Formula  Space group  Case  Theory  Remark  Result
BiCl₆K₃  Fm-3m, cubic  -  MACE-MPA-0+D3(BJ) (machine-learned potential)  -  cell volume per atom 34.9 Å³ per atom
rock-salt zirconium nitride  Fm-3m, cubic  -  PW91  -  density of electronic states g(E) within roughly 0.2 eV on either side of the Fermi level 0.338 states/eV per atom; avg. Fermi velocity vF 10.07 10⁵ m/s
tungsten dinitride (WN₂)  Fd-3m, cubic  -  PBE  without LO-TO splitting  highest phonon wavenumber at q = 0 (without LO–TO splitting) 1211 cm^-1
N₄TiV₂W  Pmm2, orthorhombic  biaxial ε∥ = -1.6%, (001) plane  PBE  -  cell volume per atom 9.1 Å³ per atom
Hf₃Pt₄Si  Pm, monoclinic  -  r2SCAN  -  density of electronic states g(E) within roughly 0.2 eV on either side of the Fermi level 0.456 states/eV per atom
HfNZr  Cmmm, orthorhombic  -1% axial strain in the [010] direction  vdW-DF-cx  -  cell volume per atom 15.5 Å³ per atom
BiCuIn₂  Fm-3m, cubic  at p = 8 GPa  revPBE  -  calculated band gap Eg 0.00 eV
Mg₂O₃Zn  P-3m1, trigonal  biaxial ε∥ = -2%, (0001) plane  HSE06@PBE  -  calculated band gap Eg 5.44 eV